Simulation summary

[rev-vdW-DF2] Mn2 S1 Se2 (space group R-3m): density of states within about 0.2 eV of the Fermi level = 0.611 states/eV per atom, spin polarisation near the Fermi level = 5.97 %, largest spin moment on one atom = 3.463 μB
[RPA@r2SCAN] CoNiGa2 (space group Pm) (remark: doubtful: it includes the strain energy of another functional's geometry): formation energy = -0.2 eV/atom
[PBEsol+D3(BJ)] rhombohedral P: density of states within about 0.2 eV of the Fermi level = 0.188 states/eV per atom, mean Fermi velocity = 6.427 10⁵ m/s
[HSE06+D3] Sb3 Sc1 Se4 Te2 (space group Cm): theoretical smallest direct gap = 1.166 eV